Computed values

According to vdW-DF-C09, the (101) surface plane of Hf5MoRu4 (space group P4/mmm, no. 123) (9.5-Å-thick slab) has an E_vac − EF of 3.35 eV. At the DFT (r2SCAN) level, Hg3TeSe2 (space group Cmc2_1, no. 36) shows a density of 7.774 g/cc, a mean distance to the closest neighbouring atom of 2.713 Å, a unit-cell edge length a of 13.40 Å, a b-axis length of 7.725 Å, a unit-cell parameter c of 7.324 Å and a Te–neighbour distance averaged over the 4 closest atoms of 2.835 Å. According to DFT (r2SCAN), a V_Si^0 center in K2Mg2Si2O7 (space group P-31m, no. 162) (relative to the pure elements, supercell of 39 atoms) has a formation enthalpy of 14.59 eV. According to optPBE-vdW, Ta3V2C5 (space group I4/mmm, no. 139) (remark: doubtful: it includes the strain energy of another functional's geometry) has an E_f of -0.58 eV/atom. At the hybrid DFT (HSE06) level, the (001) surface plane of ordered K0.5Li0.5CuCl2 (space group I222, no. 23) (16.0-Å-thick slab) shows a conduction band minimum below the vacuum level of 2.45 eV. According to hybrid DFT (HSE06), the (110) surface plane of Rb2VF2Cl4 (space group C2/m, no. 12) (22.4-Å-thick slab) has a maximum spin magnetic moment on a single atom of 0.810 μB. According to SG4, ZrRhAg2 (space group I4/mmm) (remark: without LO-TO splitting) has a highest-frequency Γ mode without LO–TO splitting of 203 cm⁻¹. According to r²SCAN+rVV10, a Sb_As center in Ca3AsClBr2 (space group P4/mmm, no. 123) (site fraction 1/4) has a substitution energy of 0.85 eV. At the PET-OMat-S (machine-learned potential) level, the (001) surface plane of Ce2Ni2Sn (space group Immm, no. 71) (3.9-Å-thick slab) shows a γ_surf of 0.77 J/m2. According to hybrid DFT (HSE06), a neutral La vacancy (9-fold site) in La8SiSb5 (space group I-4) (28-atom cell) has an electronic DOS in a window of about ±0.4 eV centered on the Fermi energy of 0.688 states/eV per atom. According to hybrid DFT (HSE06), a N_O center (site 2 of 5) in SiO2 (space group Cmc2_1, no. 36) (site fraction 1/16) has a calculated widest gap in the density of states around EF of 3.473 eV, a calculated E_LUMO − E_HOMO of 2.932 eV, a net spin magnetic moment per cell of 1 μB and a maximum spin magnetic moment on a single atom of 0.614 μB. As measured, undoped SiO2 (amorphous, fused silica) has a band gap of 9.0 eV (298 K). According to DFT (r2SCAN), a V_Y^0 center in YNi2B2C (space group I4/mmm, no. 139) (relative to the pure elements, supercell of 30 atoms) has a formation enthalpy of 4.68 eV. At the DFT (PBEsol) level, a Cd_In center in LaPd9In2 (space group P4/mmm, no. 123) (site fraction 1/4) shows an electronic DOS in a window of about ±0.4 eV centered on the Fermi energy of 0.723 states/eV per atom. At the DFT (r2SCAN) level, the (001) surface of RbNaMgO2 (space group C2/c) (6.9 Å film) shows a conduction band minimum below the vacuum level of 1.68 eV. At the SCAN level, a P_Si center (site 2 of 5) in Ti2Si5C7 (space group R3m, no. 160) (P doping level: 20%) (remark: doubtful: the moment doesn't fit the electron count, so bands are partly filled on this k-mesh) shows a net spin magnetic moment per cell of 0.825 μB and a maximum spin magnetic moment on a single atom of 0.474 μB. At the SevenNet-l3i5 (machine-learned potential) level, Sc3GeTe2 (space group Fddd, no. 70) (remark: without LO-TO splitting) shows a highest-frequency Γ mode without LO–TO splitting of 212 cm⁻¹.